First-principles data

crystal  space group  theory  remark  result
Hg1 O2 Sr1  P63/mmc, #194  hybrid DFT (HSE06)  -  calculated bandgap energy 4.01 eV
K1 Mo2 O6  P4/m, #83  DFT (r2SCAN)  -  mean atomic volume 12.9 Å³ per atom
Bi1 I1 Pt1  F-43m, #216  r2SCAN+rVV10  -  total magnetic moment per atom 0.00 μB per atom
Co3 Cu1 S4  I-42m, #121  DFT (r2SCAN)  -  theoretical density 4.41 g/cc; E_compound − E_competing phases 26 meV atom⁻¹; cohesive energy E_c 4.19 eV atom⁻¹; DOS(E_F) 0.43 per eV per atom
H4 K2 Pd1  I4/mmm, #139  r2SCANh  -  total magnetic moment per atom 0.00 μB per atom
F4 Fe1 Rb2  I4/mmm, #139  hybrid DFT (HSE06)  -  total magnetic moment per atom 0.00 μB per atom
Mn5 O9  C2/m, #12  r2SCAN+U  the magnetic order is undecided  total magnetic moment per atom 0.79 μB per atom
RbCoI3  Pm-3m  r2SCAN+rVV10  -  mean atomic volume 34.8 Å³ per atom